At the HSE06 ΔSCF on r²SCAN geometries level, an O atom (of a hydroxyl; neighbours Zn at 2.01 Å (which has 4 O), Zn at 2.06 Å (5 O), In at 2.45 Å (6 O); H at 0.975 Å; 0.98 Å from the defect) at interstitial H (charge -1; as a hydroxyl; nearest metals Ga at 2.4 Å, Zn at 2.5 Å, Zn at 2.5 Å, In at 2.6 Å and In at 3.1 Å) in reduced-density amorphous InGaZnO4 (ρ = 5.24 g cm⁻³) (remark: a learned potential made the glass; metals trap two of the electrons, and in HSE06 such forms are almost never as stable as charge +1; includes a lasting rearrangement of the glass; without the cell's charged background, about 0.2 eV higher per unit of positive charge) shows an E_B(O 1s) − ⟨E_B(O 1s, defect-free film)⟩ of 0.53 eV.
According to PBEsol ΔSCF on r²SCAN+rVV10 geometries, an O atom (bonded to H and C; donating an H bond to O) of intact adsorbed HCOOH on amorphous Al2O3 with 7.2 OH groups/nm² (surface coverage 0.90 nm⁻²) (remark: not checked against measurements; one small patch, and a learned potential made the glass; the surface is metastable, as it has a lower form; at best metastable, as a reacted form is lower; less sure, as electrons probably drifted into a level that the hole pulls down) has a BE(O 1s) − BE(O 1s of O bonded to H and C in gaseous HCOOH) of -1.25 eV.
At the HSE06 ΔSCF on r²SCAN geometries level, a substitutional B impurity neighboring a substitutional O impurity (B_C–O_C) in diamond (carbon) (charge +1, atom: O with 3 C at 1.63 Å and 1 B at 1.69 Å, part of the defect) (remark: such values missed their lab check) shows an O 1s XPS chemical shift vs. interstitial O (q = 0) of 3.98 eV.
According to PBEsol ΔSCF on r²SCAN geometries, a Sn atom occupying a Si lattice site neighboring an interstitial F atom (Sn_Si–F_i) in α-quartz silica in P3221 (charge -1, atom: O with 1 Si at 1.59 Å and 1 Sn at 1.96 Å, 2.0 Å from the defect) (remark: such values missed their lab check) has an O 1s core-level binding energy shift from the defect-free crystal of -2.18 eV.